Simulation summary

Compound & Case & Method & Remark & log10 of the site-normalised net rate (s⁻¹) at 150 °C, parallel reactions not considered & log10 of the site-normalised net rate (s⁻¹) at 250 °C, parallel reactions not considered & log10 of the site-normalised net rate (s⁻¹) at 350 °C, parallel reactions not considered \\
\hline
amorphous SiO2 with 4.1 OH per nm² & reaction O-[C3H9Si]* + InMe3 → O-InMe2* + [C3H9Si]Me (InMe3 = trimethylindium) at a full inhibitor layer of (dimethylamino)trimethylsilane (bound by SiMe3(NMe2) + H* → SiC3H9* + C2H7N; 2.8 per nm²), 1.45 nm² cell, gas at 10 Pa & transition-state theory on ωB97M-V//r2SCAN+rVV10 & not checked against measurements; one patch of a glass that a learned potential made; the slab has a lower form; with estimated vibrations & -21.6 & -18.0 & -15.5 \\